DFT results

- wurtzite GaN (space group P63mc), Sn on Ga's site next to interstitial H, charge +1, spin 1/2, about Cs symmetry, nucleus: N with 3 Ga at 1.95 to 1.97 Å and 1 Sn at 2.08 Å, 2.08 Å from the atom with the most spin: PBEsol on HSE06 geometries (remark: this charge is never the stable one) isotropic ¹⁴N hfcc 33.2 MHz, axial part b of the ¹⁴N hyperfine interaction (A∥ = a_iso + 2b) 5.98 MHz, e²Qq/h (¹⁴N) 0.49 MHz, site spin magnetisation (Voronoi-cell integration) 0.123 electrons
- wurtzite AlN (space group P63mc), Ca on Al's site next to Li on Al's site, charge 0, spin 1/2, about C1 symmetry, nucleus: N with 1 N at 1.39 Å, 2 Al at 1.99 to 2.01 Å, 1 Li at 2.04 Å and 1 Ca at 2.48 Å, with the most spin: hybrid DFT (HSE06) isotropic ¹⁴N hfcc 17.4 MHz, axial part b of the ¹⁴N hyperfine interaction (A∥ = a_iso + 2b) 21.5 MHz, site spin magnetisation (Voronoi-cell integration) 0.407 electrons, N_s↑ − N_s↓ in the atom's PAW sphere 0.011 electrons, p-projected spin magnetization within the atom's PAW sphere 0.274 electrons
- hexagonal boron nitride, nearest-neighbor Mg_B–N_B pair, at the measured lattice, charge +2, spin 1/2, about C1 symmetry, nucleus: N with 3 N at 1.27 to 1.36 Å, part of the defect, 4.04 Å from the atom with the most spin: r²SCAN on HSE06 geometries (remark: in a test radical the isotropic part was over 25% off the all-electron value) isotropic ¹⁴N hfcc -0.52 MHz, axial part b of the ¹⁴N hyperfine interaction (A∥ = a_iso + 2b) -0.43 MHz
- beta-silicon nitride (space group P6₃/m), nearest-neighbor Al_Si–Ti_Si pair, charge 0, spin 1/2, about C1 symmetry, nucleus: N with 3 Si at 1.74 to 1.76 Å, 2.86 Å from the atom with the most spin: DD-PBE0 on HSE06 geometries isotropic ¹⁴N hfcc 5.62 MHz, axial part b of the ¹⁴N hyperfine interaction (A∥ = a_iso + 2b) 5.30 MHz, e²Qq/h (¹⁴N) -1.44 MHz, site spin magnetisation (Voronoi-cell integration) 0.092 electrons